Task: estimate the DFT (PBE) result for Co4GeSi3 (R3) (remark: without LO-TO splitting).
Answer: maximum zone-center phonon frequency (no LO-TO splitting) 410 1/cm

Q: What does MACE-MPA-0+D3(BJ) (machine-learned potential) give for CuAlTi2O6 (No. 146) ([1-100] axis strained uniaxially by -1%)?
A: The lowest q = 0 optical phonon frequency ν_opt (minus sign if imaginary) is 84.31 1/cm.

Q: What does r2SCAN+rVV10 give for Pb4C3Ge (No. 38)?
A: The density of states within about 0.2 eV of the Fermi energy is 0.166 states/eV per atom.

Q: What does LDA (VWN) give for Ni2TlAl (No. 123)?
A: The calculated energy gap is 0.0 eV.